Calculated properties

Within HSE06 hybrid DFT, a MnKHP₃O₁₀(10-1) slab (C2/c, No. 15) (top layer O (out of PO), then P (out of PO) and 2 O, from the bulk band edges) is found to have an ionization potential of 8.71 eV.